First-principles data

r2SCAN meta-GGA run on amorphous Ga-Zn-O with Ga:Zn = 5:1, 102 O atoms, non-defective cell, melt-quench realization 3 (remark: not checked against measurements; a learned potential made the glass) finished: atom-to-atom spread (1σ) of the initial-state O 1s shift = 0.39 eV, minimum initial-state ΔBE(O 1s) referenced to the average BE = -0.99 eV, maximum ΔE_B(O 1s) (initial-state, relative to the atoms' mean) = 0.97 eV